Simulation summary

Task: estimate the r²SCANh result for orthorhombic SiS2 in Ibam.
Answer: calculated largest energy gap near the Fermi level 3.807 eV and calculated energy separation between the highest filled and lowest empty states 3.807 eV

Task: estimate the HSE06 result for Bi(Mg) (site 2 of 3) in Mg₃Cd₃SSe₅ in Cm, monoclinic (site fraction 1/9).
Answer: calculated largest energy gap near the Fermi level 1.357 eV, calculated energy separation between the highest filled and lowest empty states 0.726 eV, net μ_spin per cell 1 μ_B and largest single-site spin moment (m_max) 0.381 μ_B

Task: estimate the DD-RSH-CAM result for a neutral O interstitial in LiLaC2O6 in C2/c (40-atom cell).
Answer: calculated largest energy gap near the Fermi level 9.332 eV and calculated energy separation between the highest filled and lowest empty states 9.332 eV

Task: estimate the r2SCAN result for Cs2TlTiCl6 in R-3 (remark: doubtful).
Answer: calculated largest energy gap near the Fermi level 1.969 eV and calculated energy separation between the highest filled and lowest empty states 0.706 eV

Q: What does HSE12 give for neutral Va(Ge) in AgGeTaO₅ in C2/c, monoclinic (supercell of 32 atoms)?
A: The calculated largest energy gap near the Fermi level is 3.552 eV and the calculated energy separation between the highest filled and lowest empty states is 0.682 eV.

Task: estimate the N12 result for neutral Va(H) in SrHOI in C2/m, monoclinic (supercell of 32 atoms).
Answer: calculated largest energy gap near the Fermi level 2.732 eV and calculated energy separation between the highest filled and lowest empty states 1.152 eV

Task: estimate the r²SCAN+D3(BJ) result for Br(S) (next to 4 Zn) in MgZn₂S₃ in P31m, trigonal (site fraction 1/18).
Answer: calculated largest energy gap near the Fermi level 2.962 eV and calculated energy separation between the highest filled and lowest empty states 0.000 eV

Q: What does HSE06 give for Ge substituting for C (site 6 of 6) in Si2C3 in Cm (1 in 30)?
A: The calculated largest energy gap near the Fermi level is 1.512 eV and the calculated energy separation between the highest filled and lowest empty states is 1.512 eV.